DFT results

With r2SCAN+D4, we obtain for V_{Cs}[0] (site 2 of 3) in RbCs3Te2 (P-4m2) (24-atom cell, from the pure elements) an energy of formation of 2.87 eV.
Calculations on V_{Ag}[0] in AgAt (F-43m) (32-atom cell, At-rich) with rSCAN (remark: doubtful: it includes the strain energy of another functional's geometry) yield an energy of formation of -0.31 eV.